Q: What does r2SCAN+rVV10 give for an M-phase (P21/c) Hf₀.₅Zr₀.₅O₂ (010) film with 6 layers of metal ions and vacuum on both sides (Hf and Zr on alternate atomic planes, top and bottom surfaces each with 1 × (2 F in place of one O) per 27 Å² cell) (remark: not checked against measurements)?
A: The tensile (+) or compressive (−) surface stress along the cell's 5.11 Å axis is 0.55 N/m, the surface stress f⊥ (perpendicular to the 5.11 Å cell edge, positive for tension) is 1.74 N/m and the surface shear stress magnitude along the 5.11 Å cell vector is 1.59 N/m.